According to harmonic transition-state theory on r2SCAN+rVV10//rev-vdW-DF2, the reaction Al(N(CH3)2)Cl* → AlCl* + N(CH3)2* on Al-terminated Al3Ta(110) (remark: the same calculation in rev-vdW-DF2 missed its lab check on barriers) has a log10 k_fwd (s⁻¹) at 200 °C of 0.4, a log10 k_fwd (s⁻¹) at 300 °C of 2.7, a log10 k_fwd (s⁻¹) at 400 °C of 4.3 and a common logarithm of the rate constant of the back reaction in s⁻¹ per site, at 300 °C and unit coverages of 9.3.
At the PBEsol ΔSCF on r2SCAN+rVV10 geometries level, a surface Ru atom (bonded to 12 Ru; 2.0 Å below the surface's top heavy atom; one of 16 alike) of bare Ru(0001) shows a Ru 3d5/2 core-electron binding energy (CEBE) from E_F on a scale anchored to one measured line of 280.15 eV and a XPS chemical shift of Ru 3d5/2 from the substrate component of 0.16 eV.